First-principles data

bare Si(111), with adatoms and rest atoms (2×2), etch step CH3Cl(g) → CH3 (on 1 Si) + Cl (on 1 Si) (CH3Cl breaking its C-Cl bond), 1.54 nm² cell by r2SCAN+rVV10 -> r(Cl-C) at the TS, bond broken 2.10 Å, lower bound on the imaginary frequency of the transition state 398 1/cm